Computed values

When a surface N atom (bonded to 3 Ga, and to Si of the adsorbate; level with the adsorbate-free surface's top heavy atom; one of 2 alike) beside reacted Si2H6 (split into H4Si2 (on N) and 2 × H (on Ga)) on bare, unpassivated (101̄0) GaN (coverage 1.01 × 10¹⁴ cm⁻²) is calculated with r2SCAN+rVV10 (remark: other products may be lower), the d_min(N–Ga) is 1.96 Å, the d_max(N–Ga) is 2.04 Å and the N–Si bond length to the adsorbate is 1.74 Å.